With r²SCAN, we obtain for hexagonal HoRh6Sb4 (#187) (remark: 4f moments left out) a total magnetic moment per atom of 0.00 μB per atom.